Computed values

AgSn2Se3 [Immm] was studied in phonons alone in PBEsol, at 300 K, with spin-orbit coupling, where its phonon-limited resistivity at 300 K, with spin-orbit coupling equals 44.28 μΩ cm and its mean free path of electrons at 300 K, with spin-orbit coupling equals 4.8 nm.

Hf3TiIn2C2 [P3m1] was studied in phonons alone in PBEsol, at 300 K, with spin-orbit coupling, where its phonon-limited resistivity at 300 K, with spin-orbit coupling equals 12.57 μΩ cm and its mean free path of electrons at 300 K, with spin-orbit coupling equals 16.5 nm.

Zr2TlC [P6_3/mmc] was studied in phonons alone in PBEsol, at 300 K, with spin-orbit coupling, where its phonon-limited resistivity at 300 K, with spin-orbit coupling equals 16.99 μΩ cm and its mean free path of electrons at 300 K, with spin-orbit coupling equals 13.8 nm.